Computed values

Q: What does ωB97X-D3(BJ) give for the vapor-phase oxidative addition (OA) step CoH(PF3)3 + NH3 → CoH2(NH2)(PF3)3?
A: The Hirshfeld charge of Co in the first reactant is -0.18 e, the length of the nitrogen–hydrogen bond that reacts in the second reactant is 1.01 Å, the N–H Mayer bond order in the second reactant (reacting bond) is 1.00 and the Hirshfeld partial charge on the N atom of the second reactant is -0.33 e.

Task: estimate the ωB97X-D3(BJ) result for the gas-phase oxidative addition CoCl2 + HI → CoHCl2I.
Answer: Hirshfeld charge of Co in the first reactant 0.44 e, length of the iodine–hydrogen bond that reacts in the second reactant 1.61 Å, I–H Mayer bond order in the second reactant (reacting bond) 0.99 and Hirshfeld partial charge on the I atom of the second reactant -0.06 e